Calculated properties

Crystal & System & Theory & Remark & Minimum Ag-Cu distance from the solute [Å] & Bader charge of the Ag solute [e] & V$_{Vor}$(Ag solute) [Å3] \\
\hline
Ag at the Cu Σ11 (332) symmetric tilt GB with [1$\bar{1}$0] tilt axis (fcc) & ground-state solute position, one solute per 1.20 nm² of boundary & DFT (r2SCAN) & - & 2.58 & -0.12 & 13.9 \\
Ag at the coincidence interface of Cu(111) with N-terminated TiN(111) & most stable site, one solute atom per 0.66 nm², matched at 4:3 surface cells, rotated by 30°, TiN strained by -2.4% and -2.4% & DFT (r2SCAN) & an idealized interface, with no sites tried inside the TiN & 2.58 & -0.17 & 12.4 \\